Calculated properties

Al1 N1, Mg_Al–Zn_Al pair, charge +1, spin 3/2, about C1 symmetry, nucleus: Al with 4 N at 1.87 to 1.91 Å, 1.91 Å from the atom with the most spin, mean of 2 alike | PBEsol on HSE06 geometries (remark: the ground state is unsure; the isotropic part lacks core polarization) | isotropic hyperfine parameter a for ²⁷Al: -4.99 MHz | axial part b of the aluminum-27 hyperfine interaction (A∥ = A_iso + 2b): 0.23 MHz
corundum (Al2O3), Ca_Al–Ge_Al pair, charge -1, spin 1/2, about C3 symmetry, nucleus: Al with 6 O at 1.84 to 1.99 Å, 3.51 Å from the atom with the most spin, mean of 3 alike | r2SCAN on HSE06 geometries (remark: this charge is never the stable one; the isotropic part lacks core polarization) | isotropic hyperfine parameter a for ²⁷Al: 7.64 MHz | axial part b of the aluminum-27 hyperfine interaction (A∥ = A_iso + 2b): 0.64 MHz